With r2SCAN+D3(BJ)-ATM, we obtain for the (100) surface of KAgSe [P4/nmm] (17.8 Å film) an EA of 2.80 eV. Calculations on the CsAuSe₃(100) surface [#15] (9.1 Å thick film) with HISS yield an EA of 2.98 eV. Calculations on the (001) surface of In2SnO5 [Cmcm] (15.7 Å film) with hybrid DFT (HSE06) yield an EA of 4.53 eV. Calculations on the (010) surface plane of lanthanum(III) sulfide (La₂S₃) [#12] (12.6 Å thick film) with DFT (r2SCAN) yield an EA of 2.51 eV. Calculations on the (110) surface of Ba2MgBi2 [Cmc21] (19.2 Å film) with mBEEF yield an EA of 2.24 eV. With DFT-PBEsol, we obtain for the BaZnTiSe₄(100) surface [#125] (8.1 Å thick film) an EA of 4.10 eV. Calculations on the Sr₂HfS₄(100) surface [#55] (18.2 Å thick film) with optPBE-vdW yield an EA of 3.95 eV. With DFT-PBEsol, we obtain for the Cs₃BAs₂(110) surface [#15] (20.2 Å thick film) an EA of 1.25 eV. With DFT-PBEsol, we obtain for the NaGeP(112̄0) surface [#186] (7.2 Å thick film) an EA of 3.09 eV. With MGGAC, we obtain for the (110) surface plane of indium sulphide (In₂S₃) [#44] (11.2 Å thick film) an EA of 4.51 eV. Calculations on a sheet of HgGaTeI [P3m1] (3 layers) with rVV10 (remark: doubtful) yield an EA of 4.31 eV. With DFT (r2SCAN), we obtain for the Pb₅SnS₄Se₂(101̄0) surface [#164] (7.3 Å thick film) an EA of 4.02 eV. Calculations on the Ba₅Sb₄(001) surface [#64] (18.0 Å thick film) with sX-LDA yield an EA of 2.00 eV. Calculations on an atomically thin sheet of Zr₂S₃Se [#12] (2 layers thick) with HSE03 yield an EA of 5.22 eV. Calculations on a (112̄0)-oriented film of In₄P₃As (t_film ≈ 10 Å, surface ∥ parent {110}_cubic, outermost As → Sb) with r2SCAN+D4 yield an EA of 3.97 eV. With DFT (r2SCAN), we obtain for the (100) surface of AcOCl [P4/nmm] (6.3 Å film) an EA of 1.11 eV.